Simulation summary

formula	space group	case	method	ΔE vs. the undeformed cell [meV/atom]	half-trace of the in-plane stress tensor (compression negative) [GPa]
ordered In₀.₅Ga₀.₅S₀.₅Se₀.₅	P3m1, trigonal	biaxial ε∥ = +2.4%, (0001) plane	PBE+D3(BJ)	8.209	2.082